With r2SCAN+D3(BJ), we obtain for HfSnTe4 (space group C2/m) a calculated density of 6.886 g/cm³, an avg. NN distance rNN of 2.892 Å, a unit-cell parameter a of 13.68 Å, a cell parameter along the b axis of 3.957 Å, a unit cell dimension c of 7.274 Å and a lattice angle β of the conventional cell of 98.42 deg.
Calculations on ZnInPS (space group R3m) with DFT-PBEsol yield a calculated density of 4.490 g/cm³, an avg. NN distance rNN of 2.389 Å, a unit-cell parameter a of 4.006 Å, a unit cell dimension c of 19.42 Å and a mean distance between the sulfur site and the 4 closest atoms of 2.453 Å.
Calculations on Hf3Ge2SiN8 (space group R3m) with DFT-r2SCAN yield a calculated density of 8.572 g/cm³, an avg. NN distance rNN of 1.925 Å, a unit-cell parameter a of 6.119 Å, a unit cell dimension c of 14.71 Å and a mean distance between the hafnium site and the 6 closest atoms of 2.158 Å.
With DFT-r2SCAN, we obtain for VCrP8 (space group C2) (remark: doubtful: a missing or small moment may come from starting with too little spin, or none) a calculated density of 3.804 g/cm³, a unit-cell parameter a of 5.214 Å, a cell parameter along the b axis of 10.83 Å, a unit cell dimension c of 5.796 Å, a lattice angle β of the conventional cell of 110.6 deg and a mean distance between the vanadium site and the 6 closest atoms of 2.361 Å.
Calculations on Mg2Au2AsSb (space group P3m1) with DFT-PBEsol yield a calculated density of 8.558 g/cm³, an avg. NN distance rNN of 2.704 Å, a unit-cell parameter a of 4.386 Å and a mean distance between the magnesium site and the 14 closest atoms of 3.256 Å.
Calculations on CsNa2P (space group Fm-3m) with DFT-PBEsol yield a calculated density of 3.282 g/cm³, an avg. NN distance rNN of 3.255 Å, a unit-cell parameter a of 7.517 Å and a mean distance between the phosphorus site and the 8 closest atoms of 3.255 Å.
With r2SCAN+D3(BJ), we obtain for Te (space group C2/c) a calculated density of 5.425 g/cm³, an avg. NN distance rNN of 2.756 Å, a unit-cell parameter a of 22.07 Å, a cell parameter along the b axis of 11.58 Å, a unit cell dimension c of 9.895 Å and a lattice angle β of the conventional cell of 98.74 deg. Experiment gives Te (rhombic) a density of 6.24 g/cm³ (293 K).
With r2SCAN+rVV10, we obtain for LiFeI4 (space group P2/m) a calculated density of 4.916 g/cm³, an avg. NN distance rNN of 2.785 Å, a unit-cell parameter a of 7.080 Å, a cell parameter along the b axis of 4.037 Å, a unit cell dimension c of 7.104 Å and a lattice angle β of the conventional cell of 108.4 deg.
Calculations on Mg2AlNbO6 (space group Fm-3m) with DFT-HSE06 yield a calculated density of 4.101 g/cm³, an avg. NN distance rNN of 2.012 Å, a unit-cell parameter a of 7.538 Å and a mean distance between the magnesium site and the 12 closest atoms of 2.666 Å.
Calculations on B2 YbZn (space group Pm-3m) with DFT-r2SCAN yield a calculated density of 8.881 g/cm³.
With DFT-r2SCAN, we obtain for CoNi6Cu5 (space group Immm) a calculated density of 9.252 g/cm³, an avg. NN distance rNN of 2.456 Å, a unit-cell parameter a of 3.558 Å, a cell parameter along the b axis of 6.885 Å, a unit cell dimension c of 10.68 Å and a mean distance between the nickel site and the 12 closest atoms of 2.490 Å.
Calculations on K2NiCl5 (space group I4mm) with DFT-r2SCAN yield a calculated density of 2.383 g/cm³, an avg. NN distance rNN of 2.497 Å, a unit-cell parameter a of 7.010 Å, a unit cell dimension c of 8.910 Å and a mean distance between the potassium site and the 10 closest atoms of 3.379 Å.
With DFT-r2SCAN, we obtain for MgSc2SiN4 (space group I-42m) a calculated density of 3.264 g/cm³, an avg. NN distance rNN of 1.899 Å, a unit-cell parameter a of 4.743 Å, a unit cell dimension c of 8.969 Å and a mean distance between the scandium site and the 4 closest atoms of 2.090 Å.
With DFT-r2SCAN, we obtain for Cu3Au-type TiPt3 (+1% uniaxial strain parallel to [001]) a calculated density of 17.39 g/cm³, an avg. NN distance rNN of 2.763 Å, a shortest center-to-vertex distance in the Ti coordination polyhedron of 2.763 Å, a maximum first-shell Ti–neighbour separation r_max of 2.782 Å and an average transverse strain of -0.345 %.
With HSE06+D3, we obtain for C6H17PN2O5 (space group P-1) a calculated density of 1.562 g/cm³, an avg. NN distance rNN of 1.121 Å, a unit-cell parameter a of 6.758 Å, a cell parameter along the b axis of 8.819 Å, a unit cell dimension c of 9.109 Å and a mean distance between the phosphorus site and the 4 closest atoms of 1.538 Å.
With DFT-PBEsol, we obtain for zinc blende GaN (space group F-43m) (-2.4% uniaxial strain parallel to [110]) a calculated density of 6.186 g/cm³, an avg. NN distance rNN of 1.936 Å, a shortest center-to-vertex distance in the N coordination polyhedron of 1.936 Å, a maximum first-shell N–neighbour separation r_max of 1.945 Å and an average transverse strain of 0.606 %. Measurements on unstrained GaN (zincblende, F-43m) find a density of 6.095 g/cm³.